Computed values

Calculations on Zn2BeSeTeS in Cm, no. 8 with SOGGA11 yield an electron effective mass of 0.18 m_e.